{"formula": "ZrTi2AgN", "sg": "P4/mmm", "case": "neutral Ti-on-Ag antisite, 30-atom cell", "xc": "r2SCAN meta-GGA", "avg. 1NN radial relaxation around the defect (+ outward, − inward) [Å]": -0.045, "maximum atomic displacement in the host lattice [Å]": 0.198}
{"formula": "ZnRu2V", "sg": "Immm", "xc": "r2SCAN+SOC", "V/N [Å3/atom]": 13.2}
{"formula": "CdHg6SeTe6", "sg": "Imm2", "case": "Ga substituting for Hg (site 1 of 3), 1 in 12", "xc": "HSE06 hybrid DFT", "calculated gap between the highest occupied and lowest unoccupied levels [eV]": 0.000}
{"formula": "ordered In0.625Ga0.375P0.5As0.5", "sg": "Cm", "case": "neutral V(Ga) center (site 3 of 3), 32 atoms/cell", "xc": "r2SCAN meta-GGA", "remark": "doubtful: the moment doesn't fit the electron count, so bands are partly filled on this k-mesh", "calculated largest energy gap near the Fermi level [eV]": 0.244, "calculated gap between the highest occupied and lowest unoccupied levels [eV]": 0.000}
{"formula": "Sr8Pd5Au", "sg": "I-4", "case": "Ba substituting for Sr (next to 1 Au and 2 Pd), 1 in 16", "xc": "GAM", "remark": "doubtful: it includes the strain energy of another functional's geometry", "substitution energy E_sub [eV]": 0.09}
{"formula": "AlCo4Ti5", "sg": "P4/mmm", "case": "(110) facet, d_slab = 8.1 Å", "xc": "DFT (PBEsol)", "specific surface energy [J/m2]": 1.93}
{"formula": "Pt12ScMg3", "sg": "P4/mmm", "case": "neutral Mg(Pt) center (site 5 of 5), 32 atoms/cell", "xc": "HSE06 hybrid DFT", "density of states within about 0.4 eV of the Fermi energy [states/eV per atom]": 0.540}
{"formula": "V15Ru", "sg": "Pm-3m", "xc": "DFT-LDA", "density of states within about 0.4 eV of the Fermi energy [states/eV per atom]": 1.464}
{"formula": "V2Si2O7", "sg": "Fd-3m", "case": "F substituting for O (next to 4 V), 1 in 28", "xc": "r2SCAN meta-GGA", "unit cell dimension a [Å]": 9.141, "⟨d_NN⟩ (dopant site, 4-fold coordination) [Å]": 2.048, "volume change per atom [%]": 0.862}
{"formula": "Al2Pd5", "sg": "C2/c", "case": "(001) facet, d_slab = 7.1 Å", "xc": "BEEF-vdW", "work function [eV]": 4.71}
{"formula": "GaFeZr4", "sg": "P4/mcc", "xc": "HISS", "density of states within about 0.4 eV of the Fermi energy [states/eV per atom]": 0.727}
{"formula": "Pd7Ti3", "sg": "C2/m", "case": "(100) facet, d_slab = 13.7 Å", "xc": "HSE06 hybrid DFT", "work function [eV]": 3.49}
{"formula": "Ge4Sb2Te7", "sg": "R-3m", "case": "neutral Ge vacancy (site 2 of 2), 52-atom cell, from the pure elements", "xc": "r2SCAN+rVV10+SOC", "remark": "doubtful: it includes the strain energy of another functional's geometry", "formation enthalpy [eV]": -0.05}
{"formula": "ordered MgSe0.5S0.5", "sg": "P4/mmm", "xc": "DFT (PBEsol)", "mass density [g cm⁻³]": 3.524, "average nearest-neighbor distance ⟨d_NN⟩ [Å]": 2.658, "average bond length from Se to its 6 closest atoms [Å]": 2.659, "average bond length from S to its 6 closest atoms [Å]": 2.659}
{"formula": "LaAuInGa2", "sg": "Imm2", "case": "(100) surface, 4.3 Å film", "xc": "r2SCAN meta-GGA", "density of states within about 0.2 eV of the Fermi energy [states/eV per atom]": 0.464}
{"formula": "Fe2USi2", "sg": "I4/mmm", "case": "Mn(Fe) center, 1/10 substitution", "xc": "DFT-LDA", "density of states within about 0.4 eV of the Fermi energy [states/eV per atom]": 1.316, "spin polarisation of the electronic states near the Fermi level [%]": 13.43, "net spin magnetic moment per cell [Bohr magnetons]": 1.822, "maximum site-projected spin moment [Bohr magnetons]": 0.487}